SnSi3Ge4 in Pmm2, -4.5% biaxial strain in the (001) plane, other dimensions held by r²SCAN → average in-plane normal stress (+ tensile, − compressive) -9.933 GPa
Au<sub>2</sub>Cu<sub>2</sub>In<sub>3</sub>Sn in Pmm2, ε<sub>biax</sub> = -1% in the (010) plane by r²SCAN → average in-plane normal stress (+ tensile, − compressive) -0.665 GPa
ordered InSb<sub>0.6</sub>As<sub>0.4</sub> in I-4m2, ε<sub>biax</sub> = -0.75% in the (001) plane by vdW-DF2 → average in-plane normal stress (+ tensile, − compressive) -0.338 GPa
AgAuTe<sub>4</sub> in P2/c, ε<sub>biax</sub> = -4.5% in the (100) plane by r²SCAN → average in-plane normal stress (+ tensile, − compressive) -3.353 GPa
Ni2Cu3 in C2/m, +2.4% biaxial strain in the (001) plane, other dimensions held by GGA-PBE → average in-plane normal stress (+ tensile, − compressive) 7.691 GPa
TeZn, ε<sub>biax</sub> = +2.4% in the (001) plane by LDA (remark: doubtful) → average in-plane normal stress (+ tensile, − compressive) 1.446 GPa
ordered Hf<sub>0.5</sub>Zr<sub>0.5</sub>SiO<sub>4</sub> in I-4m2, ε<sub>biax</sub> = +4.5% in the (001) plane by GGA-PBEsol → average in-plane normal stress (+ tensile, − compressive) 13.45 GPa
ordered MoSe<sub>0.25</sub>Te<sub>1.75</sub> in Pm, ε<sub>biax</sub> = +1.5% in the (001) plane by rev-vdW-DF2 → average in-plane normal stress (+ tensile, − compressive) 2.226 GPa
Ge2HfN4 in Pm, +4.5% biaxial strain in the (010) plane, other dimensions held by GGA-PBEsol → average in-plane normal stress (+ tensile, − compressive) 14.09 GPa
4H-Ge in P6<sub>3</sub>/mmc, ε<sub>biax</sub> = +2.4% in the (0001) plane by TPSS → average in-plane normal stress (+ tensile, − compressive) 3.203 GPa
KLaNBr in R3m, -0.8% biaxial strain in the (11-20) plane by GGA-PBEsol → average in-plane normal stress (+ tensile, − compressive) -0.624 GPa
ordered GaAs<sub>0.8</sub>Sb<sub>0.2</sub> in Imm2, (010)-plane biaxial strain: +1.5%, cell clamped out of plane by GGA-PBEsol → average in-plane normal stress (+ tensile, − compressive) 2.197 GPa
Ge3Si3N8 in P-6, -1.5% biaxial strain in the (0001) plane by GGA-PBEsol → average in-plane normal stress (+ tensile, − compressive) -7.029 GPa
Nb<sub>2</sub>O<sub>5</sub> in Pmmn, ε<sub>biax</sub> = +1.2% in the (001) plane by GGA-PBE → average in-plane normal stress (+ tensile, − compressive) 4.716 GPa
InGaAs2 in Cm, -3% biaxial strain in the (001) plane, other dimensions held by GGA-PBEsol → average in-plane normal stress (+ tensile, − compressive) -5.002 GPa
Cd<sub>7</sub>SSe<sub>2</sub>Te<sub>4</sub> in Cm, (001)-plane biaxial strain: +1.6%, cell clamped out of plane by GGA-PBE → average in-plane normal stress (+ tensile, − compressive) 1.282 GPa
Hf2CSi in R-3m, -2% biaxial strain in the (0001) plane by GGA-PBE → average in-plane normal stress (+ tensile, − compressive) -5.219 GPa
hcp Cu, ε<sub>biax</sub> = -1.6% in the (0001) plane by PBE+D3(BJ) (remark: doubtful) → average in-plane normal stress (+ tensile, − compressive) -5.852 GPa
ordered Sn<sub>0.125</sub>Ge<sub>0.875</sub> in P3m1, ε<sub>biax</sub> = -1.5% in the (0001) plane by GGA-PBEsol → average in-plane normal stress (+ tensile, − compressive) -2.317 GPa
ordered In<sub>0.2</sub>Ga<sub>0.6</sub>Al<sub>0.2</sub>Sb in Imm2, ε<sub>biax</sub> = -2.4% in the (001) plane by PBE+D4 → average in-plane normal stress (+ tensile, − compressive) -1.985 GPa
GeO<sub>2</sub> in Pccn, ε<sub>biax</sub> = +4.5% in the (001) plane by r²SCAN → average in-plane normal stress (+ tensile, − compressive) 6.912 GPa
Mo<sub>3</sub>S<sub>2</sub>Te<sub>6</sub>V in Pmm2, ε<sub>biax</sub> = -3% in the (010) plane by rev-vdW-DF2 → average in-plane normal stress (+ tensile, − compressive) -4.680 GPa
ordered Hg<sub>0.4</sub>Zn<sub>0.6</sub>Se<sub>0.2</sub>Te<sub>0.8</sub> in Imm2, ε<sub>biax</sub> = +3% in the (001) plane by GGA-PBEsol → average in-plane normal stress (+ tensile, − compressive) 1.465 GPa
Ba<sub>3</sub>O<sub>9</sub>Sn<sub>2</sub>Zr in Cmmm, ε<sub>biax</sub> = -2.25% in the (001) plane by GGA-PBE → average in-plane normal stress (+ tensile, − compressive) -7.491 GPa
PbCd5Se6 in P3m1, +2.4% biaxial strain in the (0001) plane by GGA-PBE → average in-plane normal stress (+ tensile, − compressive) 1.473 GPa
Pt2Ru2GeSi3 in #6, +1.5% equibiaxial strain in (001) by GGA-PBEsol → average in-plane normal stress (+ tensile, − compressive) 4.437 GPa
Pt3GeSi in Cmcm, -1% biaxial strain in the (001) plane by GGA-PBE → average in-plane normal stress (+ tensile, − compressive) -1.636 GPa
Ge2Ga2Te5 in P-3m1, -1% biaxial strain in the (0001) plane by rev-vdW-DF2 → average in-plane normal stress (+ tensile, − compressive) -0.809 GPa
GeO<sub>6</sub>Si<sub>2</sub> in C222, ε<sub>biax</sub> = +1.6% in the (001) plane by GGA-PBE → average in-plane normal stress (+ tensile, − compressive) 1.534 GPa
ordered SnS<sub>0.5</sub>Te<sub>0.5</sub> in Pm, ε<sub>biax</sub> = +1.5% in the (010) plane by PET-OMAD-S (machine-learned potential) → average in-plane normal stress (+ tensile, − compressive) 0.704 GPa
YTaO4 in P21, +2.4% biaxial strain in the (001) plane by GGA-PBE → average in-plane normal stress (+ tensile, − compressive) 7.321 GPa
tetragonal SrSnO3 in I4/mcm, +3% biaxial strain in the (100) plane by r²SCAN → average in-plane normal stress (+ tensile, − compressive) 8.267 GPa